## YIn(PO$_4$)$_2$ in I$\bar{4}$m2, No. 119
DFT-r2SCAN results
nearest neighbours (P–O): 1.54 Å
nearest neighbours (In–O): 2.26 Å
nearest neighbours (Y–O): 2.28 Å

## TbTe in Fm$\bar{3}$m, No. 225
r²SCAN+rVV10 results
states at the Fermi level per eV per atom of its element (Tb 5d): 0.88
states at the Fermi level per eV per atom of its element (Te 5s): 0.010
states at the Fermi level per eV per atom of its element (Te 5p): 0.082